Simulation summary

(1 1 1) γ′-Ni3Ga surface, 6.1 Å thick film / WC / net magnetic moment μ: 0.20 μ_B/atom
(1 0 0) VNbO4 surface in I-4m2, 5.8 Å thick film / LDA+U / net magnetic moment μ: 0.28 μ_B/atom
L12 Ni3Fe in Pm-3m, (111) surface, 8.2 Å film / PBE / net magnetic moment μ: 1.19 μ_B/atom
AgPdMn2As2 in P-4m2 / PBEsol (remark: not the ground state) / net magnetic moment μ: 1.33 μ_B/atom
RuCoNi in P3m1 / vdW-DF-cx / net magnetic moment μ: 0.51 μ_B/atom
bcc elemental iron / r2SCAN / net magnetic moment μ: 2.64 μ_B/atom [measured: saturation moment per atom 2.22 μB (bulk)]
MnFe2Co in P4mm, (110) surface, 8.0 Å film / PBE / net magnetic moment μ: 2.19 μ_B/atom
Ti2MnB6 in R-3m / PBE / net magnetic moment μ: 0.27 μ_B/atom
CePrH6 in P4/mmm / r2SCAN / net magnetic moment μ: 0.38 μ_B/atom
elemental chromium, (111)-oriented film, thickness of about 11 Å, with substitution of the outermost Cr by Co / LDA / net magnetic moment μ: 0.00 μ_B/atom
(1 1 1) nickel surface, 7.9 Å thick film / PBEsol / net magnetic moment μ: 0.62 μ_B/atom
Re3Ni, (0001)-oriented film, thickness of about 9 Å, with substitution of the outermost Ni by Co / PW91 / net magnetic moment μ: 0.09 μ_B/atom